Computed values

compound; system; method; remark; core-level W 4f7/2 binding energy (from the Fermi level, calibrated to one measured line) [eV]; core-level W 4f7/2 binding-energy shift (relative to the substrate's own line) [eV]
clean (110) surface of tungsten; "surface W atom (bonded to 10 W, and to O, C and Mo of the adsorbate; 0.1 Å above the adsorbate-free surface's top heavy atom) beside the adsorbed product of the step Mo(CO)6 → Mo(CO)5* + CO*, at a coverage of 0.88/nm²"; RPBE ΔSCF on r2SCAN+rVV10 geometries; "its lab check passed, but had no case like this; the product may have lower forms"; 31.44; 0.05